Formula & Symmetry & Case & Functional & Result \\
\hline
orthorhombic VNbO$_5$ & Pnma & Hf incorporated on the vanadium sublattice (Hf$_\text{V}$), on 1 of 4 sublattice sites & DFT (r2SCAN) & computed gap between filled and empty levels 0.000 eV \\
orthorhombic Rb$_2$GeClBr$_3$ & Immm & - & DFT (r2SCAN) & mean electron mass 0.18 m_e \\
monoclinic Ni$_4$Hf$_3$Ge$_2$Si$_2$ & C2/m & Ga incorporated on the Si sublattice (GaSi), on 1 of 6 sublattice sites & BEEF-vdW & density of states within about 0.4 eV of the Fermi level 0.402 states/eV per atom \\
tetragonal NiMnN$_2$ & I$\bar{4}$2d & (110) slab, 9.0-Å-thick slab & r2SCAN+rVV10 & work function 5.08 eV \\